SrZrSbAsO₈ in No. 8 | GGA-PBEsol | volume per atom: 15.5 A^3/atom